Calculated properties

compound	space group	functional	avg. Im ε_inter for λ from 800 to 2500 nm
tetragonal Zr-Fe-Ga compound Zr₂Fe₂Ga	P4/mbm	r2SCAN	44